Computed values

PBEsol predicts that AlAu5 (space group P4/mmm) (remark: doubtful) has a Drude ħω_p (c-axis component) of 6.254 eV. r²SCAN gives Mo3RhPt2 (space group P4/mmm) (on the lattice of Ta3RhPt2) (remark: doubtful) a Drude ħω_p (c-axis component) of 3.934 eV. r²SCAN predicts that SrAgZnGa (space group R3m) (on the lattice of SrPdZnGa) (remark: doubtful) has a Drude ħω_p (c-axis component) of 2.926 eV and a (ρλ)_c of 38.08 10⁻¹⁶ Ω m². PBEsol predicts that Hf2CTe (space group R-3m) (remark: doubtful) has a Drude ħω_p (c-axis component) of 1.917 eV, a ρ0λ averaged over transport directions of 23.09 10⁻¹⁶ Ω m² and a (ρλ)_c of 54.42 10⁻¹⁶ Ω m².